{"compound": "α-cristobalite SiO2(101) at a surface fluorine coverage of 4.9 nm⁻²", "system": "surface Si atom (bonded to F and 3 O, and to N of the adsorbate; 1.2 Å below the adsorbate-free surface's top heavy atom) beside intact adsorbed HNMe2, coverage = 0.61/nm2", "method": "r2SCAN on r2SCAN+rVV10 geometries", "Bader charge of Si (ground state) [e]": 3.24, "Bader charge of Si (with the core hole, counting its charge) [e]": 3.40}